DFT results

crystal	case	theory	remark	BE(Cl 2p3/2) relative to E_vac of the surface prior to adsorption (single-line experimental calibration) [eV]
Si(100)-2×1 surface saturated with H–Si–Si–OH dimers, all oriented the same way within a row	Cl atom (bonded to Si of the surface) of reacted BCl3 (split into BCl2HO (with OH from the slab, with no bond to the surface) and Cl (on Si)), coverage = 0.85/nm2	PBEsol ΔSCF on r2SCAN+rVV10 geometries	its lab check passed, but had no case like this; other products may be lower	203.56